Simulation summary

According to WC, Sm-type lithium metal (remark: doubtful: it includes the strain energy of another functional's geometry) has a ΔE vs. BCC of -2.26 meV per atom.
According to WC, hexagonal close-packed potassium metal (remark: doubtful: it includes the strain energy of another functional's geometry) has a ΔE vs. BCC of 2.04 meV per atom.